Simulation summary

HISS gives the (001) surface of BaAgSn (P213) (14.5 Å film) a calculated band gap of 0.00 eV.